Within r2SCAN+rVV10, a H adatom on Ag(100) is found to have a nearest-neighbor Ag distance at the lowest-energy site of 2.08 angstrom, an adatom height at the lowest-energy site, relative to the outermost atom of the clean surface of 0.53 angstrom, a net atomic charge from Bader analysis at the most stable site of -0.24 e and an absolute Hirshfeld spin moment of the adatom at its most stable site of 0.00 Bohr magnetons.